DFT results

* ligand detachment step from IrO(hfac)* to IrO* + hfac* at the Ir(111) surface, hfac: hexafluoroacetylacetonate: harmonic transition-state theory on rev-vdW-DF2 (remark: this method missed its lab check on barriers) log10 k_fwd (s⁻¹) at 200 °C 8.9, log10 k_fwd (s⁻¹) at 300 °C 9.8, log10 k_fwd (s⁻¹) at 400 °C 10.5, log10 of the reverse rate constant in s⁻¹ at 300 °C, per site at unit coverages 4.0
* step in which adsorbed NH2 and adsorbed O react to give adsorbed NH and adsorbed OH on Rh(211): harmonic transition-state theory on r²SCAN+rVV10//rev-vdW-DF2 (remark: the same calculation in rev-vdW-DF2 missed its lab check on barriers; the slab's lower magnetic state isn't used) log₁₀(k1/s⁻¹), forward step, per site with θ = 1 for each adsorbed reactant, T = 200 °C 2.4, log₁₀(k1/s⁻¹), forward step, per site with θ = 1 for each adsorbed reactant, T = 300 °C 4.2, log₁₀(k1/s⁻¹), forward step, per site with θ = 1 for each adsorbed reactant, T = 400 °C 5.4, log10 of the reverse rate constant in s⁻¹ at 300 °C, per site at unit coverages 4.2
* the reaction CH3NC(CH3)(O)NCH3* + O* → CH3NC(CH3)(O)NCH2* + OH* on Co(0001): harmonic transition-state theory on r²SCAN+rVV10//rev-vdW-DF2 (remark: the same calculation in rev-vdW-DF2 missed its lab check on barriers) log₁₀(k1/s⁻¹), forward step, per site with θ = 1 for each adsorbed reactant, T = 200 °C 2.5, log₁₀(k1/s⁻¹), forward step, per site with θ = 1 for each adsorbed reactant, T = 300 °C 4.4, log₁₀(k1/s⁻¹), forward step, per site with θ = 1 for each adsorbed reactant, T = 400 °C 5.7, log10 of the reverse rate constant in s⁻¹ at 300 °C, per site at unit coverages 2.1
* surface step Ti(NH3)(ads) → Ti(ads) + NH3(ads) on TiN(100) with mixed N/Ti termination: harmonic transition-state theory on rev-vdW-DF2 (remark: this method missed its lab check on barriers) log10 k_fwd (s⁻¹) at 200 °C 6.1, log10 k_fwd (s⁻¹) at 300 °C 7.2, log10 k_fwd (s⁻¹) at 400 °C 8.0, log10 of the reverse rate constant in s⁻¹ at 300 °C, per site at unit coverages 10.0
* reaction TiCl4* + SiCl3* → TiCl3* + SiCl4* on Si-terminated C49-TiSi2(021) (axes a < c < b): harmonic transition-state theory on rev-vdW-DF2 (remark: this method missed its lab check on barriers; the path may rise further; only an estimate, as no saddle converged; further bonds break past the saddle) log₁₀(k1/s⁻¹), forward step, per site with θ = 1 for each adsorbed reactant, T = 200 °C 11.8, log₁₀(k1/s⁻¹), forward step, per site with θ = 1 for each adsorbed reactant, T = 300 °C 11.9, log₁₀(k1/s⁻¹), forward step, per site with θ = 1 for each adsorbed reactant, T = 400 °C 11.9
* dissociation of adsorbed CH3CH2CHCH into adsorbed CH3CHCHCH and an adsorbed H atom on Si-terminated PtSi(011) (axes b < a < c): harmonic transition-state theory on r²SCAN+rVV10//rev-vdW-DF2 (remark: the same calculation in rev-vdW-DF2 missed its lab check on barriers) log10 k_fwd (s⁻¹) at 200 °C 6.4, log10 k_fwd (s⁻¹) at 300 °C 7.5, log10 k_fwd (s⁻¹) at 400 °C 8.2, log10 of the reverse rate constant in s⁻¹ at 300 °C, per site at unit coverages -0.3
* dissociation of adsorbed cyclo[CH(SiCl2)CHCHCHCH] into adsorbed Cp and adsorbed SiCl2 on Ru/Si-terminated CsCl-type RuSi(110): harmonic transition-state theory on rev-vdW-DF2 (remark: this method missed its lab check on barriers) log10 k_fwd (s⁻¹) at 200 °C 2.8, log10 k_fwd (s⁻¹) at 300 °C 4.6, log10 k_fwd (s⁻¹) at 400 °C 5.9, log10 of the reverse rate constant in s⁻¹ at 300 °C, per site at unit coverages 6.9
* SiHBr_ads → SiBr_ads + H_ads on silicon-terminated tetragonal MoSi2(112): harmonic transition-state theory on RPBE//rev-vdW-DF2 (remark: the barrier may be too low, as DFT didn't follow the whole path) log10 k_fwd (s⁻¹) at 200 °C 6.8, log10 k_fwd (s⁻¹) at 300 °C 7.9, log10 k_fwd (s⁻¹) at 400 °C 8.6
* dissociation of adsorbed AlH2(N(CH3)2) into adsorbed AlH2 and adsorbed N(CH3)2 on Mo(110): harmonic transition-state theory on RPBE//rev-vdW-DF2 log10 k_fwd (s⁻¹) at 200 °C 8.5, log10 k_fwd (s⁻¹) at 300 °C 9.3, log10 k_fwd (s⁻¹) at 400 °C 9.9, log10 of the reverse rate constant in s⁻¹ at 300 °C, per site at unit coverages 7.5, log10 of the reactive sticking probability at 300 °C 0.0
* the reaction CFCOH* → CFCO* + H* on Ru(0001): harmonic transition-state theory on RPBE//rev-vdW-DF2 log10 k_fwd (s⁻¹) at 200 °C 1.9, log10 k_fwd (s⁻¹) at 300 °C 3.9, log10 k_fwd (s⁻¹) at 400 °C 5.3, log10 of the reverse rate constant in s⁻¹ at 300 °C, per site at unit coverages 1.7, log10 of the reactive sticking probability at 300 °C 0.0
* the reaction CH2N* → HCN* + H* on Si-terminated TiSi(210) (axes b < c < a): harmonic transition-state theory on RPBE//rev-vdW-DF2 log10 k_fwd (s⁻¹) at 200 °C -0.7, log10 k_fwd (s⁻¹) at 300 °C 1.7, log10 k_fwd (s⁻¹) at 400 °C 3.4, log10 of the reverse rate constant in s⁻¹ at 300 °C, per site at unit coverages 6.6
* dissociation of adsorbed CH3CHCH into adsorbed CH2CHCH and an adsorbed H atom on Si-terminated IrSi(011) (axes b < a < c): harmonic transition-state theory on optB88-vdW//rev-vdW-DF2 (remark: the same calculation in rev-vdW-DF2 missed its lab check on barriers) log10 k_fwd (s⁻¹) at 200 °C 4.4, log10 k_fwd (s⁻¹) at 300 °C 6.0, log10 k_fwd (s⁻¹) at 400 °C 7.1, log10 of the reverse rate constant in s⁻¹ at 300 °C, per site at unit coverages 3.7
* CHCO* dissociation into CH* and CO* on Ni(111): harmonic transition-state theory on RPBE//rev-vdW-DF2 log10 k_fwd (s⁻¹) at 200 °C 10.9, log10 k_fwd (s⁻¹) at 300 °C 11.4, log10 k_fwd (s⁻¹) at 400 °C 11.7, log10 of the reverse rate constant in s⁻¹ at 300 °C, per site at unit coverages 3.0
* the reaction AlHF2* → AlHF* + F* on Al/Ir-terminated IrAl(110): harmonic transition-state theory on optB88-vdW//rev-vdW-DF2 (remark: the same calculation in rev-vdW-DF2 missed its lab check on barriers; a bond is so stretched that an adsorbate may be little more than its pieces; the saddle has no imaginary mode on a rigid slab) log10 k_fwd (s⁻¹) at 200 °C 0.7, log10 k_fwd (s⁻¹) at 300 °C 2.8, log10 k_fwd (s⁻¹) at 400 °C 4.3, log10 of the reverse rate constant in s⁻¹ at 300 °C, per site at unit coverages 10.4
* bond scission of adsorbed AlF2 that gives AlF* and F* on tungsten (110): harmonic transition-state theory on r²SCAN+rVV10//rev-vdW-DF2 (remark: the same calculation in rev-vdW-DF2 missed its lab check on barriers) log10 k_fwd (s⁻¹) at 200 °C 7.1, log10 k_fwd (s⁻¹) at 300 °C 8.1, log10 k_fwd (s⁻¹) at 400 °C 8.9, log10 of the reverse rate constant in s⁻¹ at 300 °C, per site at unit coverages 9.8
* dissociation step *Al(C2H5)Cl → *AlCl + *C2H5 on the (110) facet of CoAl terminated by both Al and Co: harmonic transition-state theory on r²SCAN+rVV10//rev-vdW-DF2 (remark: the same calculation in rev-vdW-DF2 missed its lab check on barriers; the slab's lower magnetic state isn't used) log10 k_fwd (s⁻¹) at 200 °C 8.3, log10 k_fwd (s⁻¹) at 300 °C 8.8, log10 k_fwd (s⁻¹) at 400 °C 9.2, log10 of the reverse rate constant in s⁻¹ at 300 °C, per site at unit coverages 6.7
* reaction Al(acac)I* → Al(acac)* + I* on Al-terminated θ-CuAl2(001), acac: acetylacetonate: harmonic transition-state theory on rev-vdW-DF2 (remark: this method missed its lab check on barriers; the surface itself rearranges) log10 k_fwd (s⁻¹) at 200 °C 6.6, log10 k_fwd (s⁻¹) at 300 °C 7.7, log10 k_fwd (s⁻¹) at 400 °C 8.5, log10 of the reverse rate constant in s⁻¹ at 300 °C, per site at unit coverages 12.3
* dissociation of Al(Me-amd)(C2H5)* into Al(Me-amd)* and C2H5* on Al/Ni-terminated NiAl(110), Me-amd: N,N'-dimethylacetamidinate: harmonic transition-state theory on rev-vdW-DF2 (remark: this method missed its lab check on barriers) log10 k_fwd (s⁻¹) at 200 °C 4.4, log10 k_fwd (s⁻¹) at 300 °C 6.0, log10 k_fwd (s⁻¹) at 400 °C 7.1, log10 of the reverse rate constant in s⁻¹ at 300 °C, per site at unit coverages 9.8
* elementary step Si2_ads → 2 Si_ads at the Al-terminated RuAl(100) surface: harmonic transition-state theory on r²SCAN+rVV10//rev-vdW-DF2 (remark: the same calculation in rev-vdW-DF2 missed its lab check on barriers) log10 k_fwd (s⁻¹) at 200 °C 1.2, log10 k_fwd (s⁻¹) at 300 °C 3.1, log10 k_fwd (s⁻¹) at 400 °C 4.5, log10 of the reverse rate constant in s⁻¹ at 300 °C, per site at unit coverages 5.9
* *Al(CH3)Cl → *AlCl + *CH3 on the Al-terminated (110) facet of Al3Ti: harmonic transition-state theory on optB88-vdW//rev-vdW-DF2 (remark: the same calculation in rev-vdW-DF2 missed its lab check on barriers) log10 k_fwd (s⁻¹) at 200 °C 7.5, log10 k_fwd (s⁻¹) at 300 °C 8.4, log10 k_fwd (s⁻¹) at 400 °C 8.9, log10 of the reverse rate constant in s⁻¹ at 300 °C, per site at unit coverages 11.9
* the reaction Ta(CH3)3* → Ta(CH3)2* + CH3* on Al-terminated Al3Ta(110): harmonic transition-state theory on RPBE//rev-vdW-DF2 (remark: the saddle has no imaginary mode on a rigid slab) log10 k_fwd (s⁻¹) at 200 °C 8.4, log10 k_fwd (s⁻¹) at 300 °C 9.3, log10 k_fwd (s⁻¹) at 400 °C 10.0, log10 of the reverse rate constant in s⁻¹ at 300 °C, per site at unit coverages 6.0
* surface reaction Mo(NH)Cl4(ads) → Mo(HCl)NCl3(ads) on Mo/N-terminated β-Mo2N(001): harmonic transition-state theory on rev-vdW-DF2 (remark: this method missed its lab check on barriers; no saddle was found on the path) log10 k_fwd (s⁻¹) at 200 °C -1.4, log10 k_fwd (s⁻¹) at 300 °C 1.6, log10 k_fwd (s⁻¹) at 400 °C 3.6
* the reaction C2H4* → 2 CH2* on Ni-terminated δ-Ni2Si(100) (axes b < a < c): harmonic transition-state theory on rev-vdW-DF2 (remark: this method missed its lab check on barriers) log10 k_fwd (s⁻¹) at 200 °C -5.9, log10 k_fwd (s⁻¹) at 300 °C -2.8, log10 k_fwd (s⁻¹) at 400 °C -0.6, log10 of the reverse rate constant in s⁻¹ at 300 °C, per site at unit coverages 6.2, log10 of the reactive sticking probability at 300 °C -7.4
* the reaction ScHBr2* + H* → ScBr2* + H2* on Al/Sc-terminated Al3Sc(111): harmonic transition-state theory on rev-vdW-DF2 (remark: this method missed its lab check on barriers; the saddle is only one stage's, and another may be higher; DFT didn't follow the whole path) log₁₀(k1/s⁻¹), forward step, per site with θ = 1 for each adsorbed reactant, T = 200 °C 4.3, log₁₀(k1/s⁻¹), forward step, per site with θ = 1 for each adsorbed reactant, T = 300 °C 5.9, log₁₀(k1/s⁻¹), forward step, per site with θ = 1 for each adsorbed reactant, T = 400 °C 7.0, log10 of the reverse rate constant in s⁻¹ at 300 °C, per site at unit coverages 9.8
* SiI2* dissociation to SiI* and I* on NiSi(010) with mixed Ni/Si termination (indexed with b < a < c): harmonic transition-state theory on rev-vdW-DF2 (remark: this method missed its lab check on barriers) log10 k_fwd (s⁻¹) at 200 °C 10.7, log10 k_fwd (s⁻¹) at 300 °C 11.1, log10 k_fwd (s⁻¹) at 400 °C 11.3, log10 of the reverse rate constant in s⁻¹ at 300 °C, per site at unit coverages 8.6, log10 of the reactive sticking probability at 300 °C 0.0
* reaction Ti(CH3CH(CH3)O)* → Ti* + CH3CH(CH3)O* on Al-terminated γ-TiAl(110): harmonic transition-state theory on RPBE//rev-vdW-DF2 log10 k_fwd (s⁻¹) at 200 °C 1.1, log10 k_fwd (s⁻¹) at 300 °C 3.1, log10 k_fwd (s⁻¹) at 400 °C 4.6, log10 of the reverse rate constant in s⁻¹ at 300 °C, per site at unit coverages 9.5
* the reaction CH3NH2* → CH3NH* + H* on Co/Si-terminated CoSi2(110): harmonic transition-state theory on RPBE//rev-vdW-DF2 log10 k_fwd (s⁻¹) at 200 °C 2.8, log10 k_fwd (s⁻¹) at 300 °C 4.5, log10 k_fwd (s⁻¹) at 400 °C 5.7, log10 of the reverse rate constant in s⁻¹ at 300 °C, per site at unit coverages 2.8, log10 of the reactive sticking probability at 300 °C -7.3
* cleavage of hydrogen from surface-bound MoO(OH), with MoO2 and H both staying adsorbed, on Mo3Si(110) terminated by silicon: harmonic transition-state theory on optB88-vdW//rev-vdW-DF2 (remark: the same calculation in rev-vdW-DF2 missed its lab check on barriers) log10 k_fwd (s⁻¹) at 200 °C 4.5, log10 k_fwd (s⁻¹) at 300 °C 6.0, log10 k_fwd (s⁻¹) at 400 °C 7.0, log10 of the reverse rate constant in s⁻¹ at 300 °C, per site at unit coverages 2.9
* elementary reaction TaNF4* + H* → TaNF3* + HF* on ε-TaN(10-11) with N termination: harmonic transition-state theory on r²SCAN+rVV10//rev-vdW-DF2 (remark: the same calculation in rev-vdW-DF2 missed its lab check on barriers; a lower path, on which other bonds change too, may exist; a much lower path may exist; a reactant or product has no intact minimum) log₁₀(k1/s⁻¹), forward step, per site with θ = 1 for each adsorbed reactant, T = 200 °C -14.5, log₁₀(k1/s⁻¹), forward step, per site with θ = 1 for each adsorbed reactant, T = 300 °C -9.6, log₁₀(k1/s⁻¹), forward step, per site with θ = 1 for each adsorbed reactant, T = 400 °C -6.2
* decomposition CHNH2* → CNH2* + H* over MnP-structured RhSi (011), Si termination, axes b < a < c: harmonic transition-state theory on RPBE//rev-vdW-DF2 log10 k_fwd (s⁻¹) at 200 °C -2.2, log10 k_fwd (s⁻¹) at 300 °C 0.4, log10 k_fwd (s⁻¹) at 400 °C 2.2, log10 of the reverse rate constant in s⁻¹ at 300 °C, per site at unit coverages 5.1
* dissociation step *CHCHCCCH → *CHCHC + *CHC on the (100) facet of CoSi terminated by both Co and Si: harmonic transition-state theory on r²SCAN+rVV10//rev-vdW-DF2 (remark: the same calculation in rev-vdW-DF2 missed its lab check on barriers; the slab's lower magnetic state isn't used) log10 k_fwd (s⁻¹) at 200 °C 0.9, log10 k_fwd (s⁻¹) at 300 °C 3.1, log10 k_fwd (s⁻¹) at 400 °C 4.7, log10 of the reverse rate constant in s⁻¹ at 300 °C, per site at unit coverages 8.3
* the reaction Cu(Me-amd)* + H* → Cu* + HMe-amd* on Cu(111), HMe-amd: N,N'-dimethylacetamidine, Me-amd: N,N'-dimethylacetamidinate: harmonic transition-state theory on RPBE//rev-vdW-DF2 (remark: the saddle is only one stage's, and another may be higher; DFT didn't follow the whole path) log₁₀(k1/s⁻¹), forward step, per site with θ = 1 for each adsorbed reactant, T = 200 °C 6.8, log₁₀(k1/s⁻¹), forward step, per site with θ = 1 for each adsorbed reactant, T = 300 °C 8.1, log₁₀(k1/s⁻¹), forward step, per site with θ = 1 for each adsorbed reactant, T = 400 °C 8.9, log10 of the reverse rate constant in s⁻¹ at 300 °C, per site at unit coverages 5.2